First-principles data

Sn5In6Sr (space group Immm, no. 71) by r2SCAN => 4d-projected local density of states at the Fermi level per eV per strontium atom 0.44, 5s-projected local density of states at the Fermi level per eV per indium atom 0.11, 5p-projected local density of states at the Fermi level per eV per indium atom 0.34, 5s-projected local density of states at the Fermi level per eV per tin atom 0.097, 5p-projected local density of states at the Fermi level per eV per tin atom 0.46
Pb4Na3CsBr12 (space group Im-3, no. 204) by r2SCAN+rVV10 => cell volume per atom 35 A^3/atom
ZnNiNb2 (space group P4/mmm, no. 123) by r2SCAN => reflectance at 450 nm 54 %, reflectance at 550 nm 51 %, reflectance at 633 nm 53 %, reflectance at 650 nm 52 %
FeY2LaSr (space group P4/mmm, no. 123) by r2SCAN => electric field gradient Vzz at Sr -0.26 ×10²¹ V/m², asymmetry parameter of the electric field gradient at Sr 0.00, absolute value of the nuclear quadrupole coupling constant of strontium 1.93 MHz, highest ν_NQR(Sr) 0.321 MHz, electric field gradient Vzz at La 0.94 ×10²¹ V/m², asymmetry parameter of the electric field gradient at La 0.00